Computed values

When the elementary step cyclo[CH(O)CHCHCHCHCHCHCH]* → cyclo[C(O)CHCHCHCHCHCHCH]* + H* on the Cu(111) surface is calculated with optB88-vdW//rev-vdW-DF2 (remark: not checked against measurements), the reaction energy at infinite separation of the adsorbed species is -0.47 eV. When the reaction SiMe3(NMe2) → SiMe3* + NMe2* (SiMe3(NMe2) = (dimethylamino)trimethylsilane) on bare (0001) face of cobalt (0.84 nm² cell) is calculated with r2SCAN+rVV10 (remark: not checked against measurements), the reaction energy before product desorption, relative to the separated reactants is -1.26 eV.